{"formula": "GeSbS", "sg": "Pnna, orthorhombic", "xc": "r2SCAN+SOC", "valence spin splitting [meV]": 0.00, "valence spin splitting coefficient α [eV Å]": 0.00, "conduction spin splitting [meV]": 0.00, "conduction spin splitting coefficient α [eV Å]": 0.00}
{"formula": "Na₂DyTmS₄", "sg": "P2/m, monoclinic", "xc": "DFT (r2SCAN)", "remark": "4f levels left out", "energy above hull [meV/atom]": 1, "density [g/cm³]": 4.72}
{"formula": "Sc₂GaBi", "sg": "Cmcm, orthorhombic", "xc": "DFT (r2SCAN)", "unscreened plasma energy of free electrons [eV]": 2.34, "least unscreened plasma energy over polarisations [eV]": 1.56, "lowest plasmon [eV]": 14.54, "sunlight absorbed by an opaque piece [%]": 52, "daylight through a 10 nm film [%]": 27, "width of hyperbolic range [eV]": 0.00}
{"formula": "CaIrZnSn", "sg": "Cmc21", "xc": "DFT (r2SCAN)", "colour CIELAB (L*)": 76, "colour CIELAB (a*)": 7, "colour CIELAB (b*)": 4, "colour CIELAB (C*)": 8}
{"formula": "Ca2Ir2GaAl", "sg": "Ibam", "xc": "DFT (r2SCAN)", "unscreened plasma energy of free electrons [eV]": 3.34, "least unscreened plasma energy over polarisations [eV]": 1.87, "lowest plasmon [eV]": 13.30, "sunlight absorbed by an opaque piece [%]": 39, "daylight through a 10 nm film [%]": 26, "width of hyperbolic range [eV]": 0.00}
{"formula": "BaAu", "sg": "Cmcm, orthorhombic", "xc": "DFT (r2SCAN)", "reflectance (450 nm) [%]": 25, "reflectance (550 nm) [%]": 40, "reflectance (633 nm) [%]": 53, "reflectance (650 nm) [%]": 55}
{"formula": "Ba₃Sn₂O₇", "sg": "Cmmm, orthorhombic", "xc": "r2SCAN+rVV10", "electrons per atom (filled shells, O 2p)": 5.2, "band centre from the valence band top (filled shells, O 2p) [eV]": -1.67}
{"formula": "K₃Ce₃PaSe₈", "sg": "R3̄m, rhombohedral", "xc": "r2SCAN+rVV10 shifted to the HSE06 gap", "refractive index at 589 nm (across c)": 2.35, "refractive index at 589 nm (along c)": 2.12}